At the HSE06 on r2SCAN geometries level, an O atom (bonded to 2 Ga and 2 Zn; 2.83 Å from the defect) at interstitial H (charge -1; as H on metal; nearest metals Zn at 1.7 Å, Ga at 1.8 Å, Zn at 2.7 Å, Ga at 2.9 Å and Zn at 3.0 Å) in amorphous InGaZnO4 (remark: such values missed their lab check; a learned potential made the glass; usually not the lowest form at this charge) shows a quadrupole coupling C_Q of ¹⁷O of 4.41 MHz.
At the rev-vdW-DF2 level, the band of the Hf-O stretch of OH bonded to Hf (mixed with the bend of OH bonded to Hf; the 2nd highest in wavenumber of 3 such; one mode per cell) at the reacting site before the step Hf-O-H* + ZrCl4 → Hf-O-ZrCl3* + HCl (earlier: HfCl4 binds at O-H and loses Cl as HCl, then H2O replaces the grafted group's Cl with OH, releasing HCl (three times)) on SiO2(101) (α-cristobalite, 4.9 single silanols/nm²) (cell area 1.6 nm²) shows a mean length of the stretching bonds of 1.995 Å.
According to transition-state theory on rev-vdW-DF2//r2SCAN+rVV10, the reaction NH2* + nPrCOOH → C4H7O2* + NH3 (nPrCOOH = butanoic acid) on amorphous Si3N4 with 4.3 NH2 and 4.3 NH per nm² (1.16 nm² cell, gas at 10 Pa) (remark: this method missed its lab check on sticking probabilities; its edge-sharing tetrahedra may be unusually reactive; one patch of a glass that a learned potential made; the slab has a lower form) has a Arrhenius activation energy of the reaction from the adsorbed state (250 °C) of 0.95 eV, a log10 of the rate constant of the reaction from the adsorbed state in s⁻¹ (250 °C) of 3.9, a log10 of the reverse rate constant in s⁻¹ (250 °C) of 6.2 and a log10 of the reaction probability per collision (250 °C) of -5.0.
According to scalar-relativistic r2SCAN, a single gas-phase pair of neutral He and F atoms (He → F (at rest), vs. E_lab, classical scattering on the repulsive part of V(r), lowest state found) (remark: not checked against measurements) has a nuclear stopping cross section (at 121 eV) of 20.7 eV Å², a nuclear stopping cross section (at 363 eV) of 28.4 eV Å², a nuclear stopping cross section (at 1211 eV) of 31.7 eV Å² and a nuclear stopping cross section (at 3632 eV) of 25.5 eV Å².
At the r²SCAN level, Cd-substituted ZnO (P63mc, Zn-site dopant fraction 2.78%, dopant concentration 1.2×10²¹ cm⁻³) (neutral dopants in a periodic supercell, undoped r2SCAN lattice parameters, without SOC) (remark: the same calculation in HSE06 missed its lab check) shows a calculated change in the band gap on doping (between the host-like band edges) of -0.050 eV.
At the r2SCAN with semicore states level, a Zn atom (bonded to 4 O at 1.88 to 2.15 Å) in amorphous In-Ga-Zn oxide (In:Ga:Zn = 4:2:3) (defect-free, quenched sample 5) (remark: such values missed their lab check; a learned potential made the glass) shows a quadrupole coupling C_Q of ⁶⁷Zn of -30.6 MHz.
According to rev-vdW-DF2, solid Al(iPr-guan)2Cl (P21/c molecular crystal with 4 formula units in the primitive unit cell) has a mean Al-Cl bond length of 2.228 Å, a mean Al-N bond length of 1.969 Å, a shortest intermolecular Cl-H contact of 2.57 Å, a shortest intermolecular H-H contact of 2.16 Å, a shortest intermolecular C-H contact of 2.80 Å and a shortest intermolecular Al-C contact of 4.33 Å.
At the ωB97M-V/C-PCM//B3LYP-D4 with no outer waters level, the complexation equilibrium [Fe(H2O)6]²⁺ + C5H7O2⁻ ⇌ [Fe(C5H7O2)(H2O)4]⁺ + 2 H2O in water (ligand, in any protonation state: acetylacetonate) (remark: the same calculation in ωB97M-V/SMD missed its lab check) shows a log10 of the binding constant at 25 °C of 19.5.